First-principles data

A neutral vacant Ge site (10-fold site) in Nb5Ge3 (space group Fmmm) (32-atom supercell) was studied in DFT-PBE, where its density of states within about 0.4 eV of the Fermi energy equals 0.479 states/eV per atom.

Within WC, V substituting for Nb in NbCo3 (space group P63/mmc) (25% V) (remark: doubtful) is found to have a density of states within about 0.4 eV of the Fermi energy of 1.165 states/eV per atom.

Within DFT-PBEsol, a neutral Co antisite on the Si site (8-fold site) in Co3SeSi2S (space group R3m) (28-atom supercell) is found to have a density of states within about 0.4 eV of the Fermi energy of 0.621 states/eV per atom, a spin polarisation in the vicinity of the Fermi level of -4.00 %, a net μ_spin per cell of 2.574 Bohr magnetons and a maximum spin magnetic moment on a single atom of 1.348 Bohr magnetons.

Experimentally, ZrO2 (phase not stated) has an electron affinity of 2.4 eV. Within LAK, the (100) surface of ZrO2 (space group P42/nmc) (5.4 Å film) is found to have an E_vac − E_CBM of 1.98 eV.

Within DFT-PBEsol, Cd4Hg2SeS5 (space group P3m1) (remark: doubtful: the gap is so narrow that the bands may be inverted) is found to have a hole eff. mass (directional harmonic avg.) of 0.095 m_e.

A sheet of InGaSe2 (space group R3m) (number of layers: 2) was studied in PBE+D3(BJ) (remark: doubtful), where its valence band maximum below the vacuum level equals 5.37 eV.

a (001)-oriented orthorhombic perovskite LaGaO3 surface (5.5 Å thick film) was studied in PBE+D3, where its valence band maximum below the vacuum level equals 5.36 eV.

Within r2SCAN+rVV10, a Cd atom occupying a Sn lattice site in A15 Nb3Sn (substituted fraction x = 1/8) (remark: doubtful) is found to have a density of states within about 0.4 eV of the Fermi energy of 1.068 states/eV per atom.

A neutral vacant F site (4-fold site) in neighborite (NaMgF3) (40-atom supercell, referenced to the pure elements) was studied in DFT-r2SCAN, where its defect formation enthalpy ΔH_f equals 7.19 eV.

AgCuNiSn (space group Pmn21) was studied in MACE-MPA-0 (machine-learned potential), where its lowest q = 0 optical phonon frequency ν_opt (minus sign if imaginary) equals 58.39 cm-1.

Within DFT-PBEsol, a (101)-oriented PtS surface (space group P42/mmc) (12.2 Å thick film) is found to have an E_vac − E_CBM of 5.11 eV.

Within DFT-PBEsol, a Ga atom occupying a Si lattice site in beta-Y2Si2O7 (space group C2/m) (with 25% gallium) is found to have a net μ_spin per cell of 1 Bohr magnetons and a maximum spin magnetic moment on a single atom of 0.203 Bohr magnetons.

SnBiSbTe4 (space group C2/m) was studied in r2SCAN+rVV10, where its cell length a equals 7.572 angstrom, its lattice parameter b equals 4.372 angstrom, its c equals 28.32 angstrom, its crystal density equals 6.825 g/cm^3, its average nearest-neighbour interatomic distance equals 3.075 angstrom and its β (conventional cell) equals 95.03 deg.

Si substituting for Al in α-LiAlO2 (space group R-3m) (under -0.75% of biaxial strain in the (0001) plane ({111} on the underlying cubic axes), 1 in 7) was studied in DFT-PBEsol, where its calculated largest energy gap near the Fermi level equals 5.685 eV.

Within PET-MAD-S 1.6 (machine-learned potential), a neutral Ga interstitial in GaCCl (space group P-3m1) (24-atom cell, from the pure elements) (remark: doubtful: it includes the strain energy of another functional's geometry) is found to have a defect formation enthalpy ΔH_f of 0.37 eV.

Within RPBE, NaBaBi (space group P-62m) is found to have a calculated minimum vertical band gap of 0.457 eV.